Simulation summary

Crystal  Symmetry  Case  Theory  Remark  Result
orthorhombic Mn2CoNi4  Imm2  -  PBEsol  doubtful  mean atomic volume 10.5 A^3/atom
MgPd2Ag  P4/mmm  -  HSE06  -  compression modulus 114 GPa
ordered W0.5Mo0.5O3  -  ultrathin sheet, both in-plane lattice constants changed by -0.8%  HSE12s  doubtful  E_vac − E_VBM 9.56 eV
monoclinic In3CdBi  P21/m  -  PBEsol  -  E_f 0.03 eV per atom
C16H22Br6F2N2Si  P-1  -  r²SCAN+rVV10  -  E_f -0.36 eV per atom
Ir2Co3  I4/mmm  -  PET-OMat-S (machine-learned potential)  -  VRH shear modulus G 135.6 GPa; Young's modulus (Voigt–Reuss–Hill average) 338.3 GPa; elastic stiffness coefficient c11 429.2 GPa; elastic stiffness coefficient c12 100.3 GPa; elastic stiffness coefficient c13 167.1 GPa; elastic stiffness coefficient c33 292.4 GPa
tetragonal Ca2Ti2O5  P4/mmm  -  PBEsol+U  -  near-Fermi-level density of states (DOS, window half-width ≈ 0.2 eV) 0.155 states/eV per atom
IrNiCu3Al5  Cm  -  MS-PBEl  doubtful: it includes the strain energy of another functional's geometry  E_f -0.46 eV per atom